| compound | symmetry | case | theory | result |
|---|---|---|---|---|
| HfB2 | #191 | AlB2 structure, sheared on the (0001) plane in the [2-1-10] direction, all other stresses zero | r²SCAN | frequency of the softest non-translational phonon mode in a small supercell under 24.5% shear strain (negative values denote imaginary modes) -1.28 THz |
| Ge3N4 | #176 | β-Si3N4 type, [2-1-10] tension, other stress components relaxed | r²SCAN | frequency of the softest non-translational phonon mode in a small supercell under 17.5% tensile strain (negative values denote imaginary modes) 2.84 THz |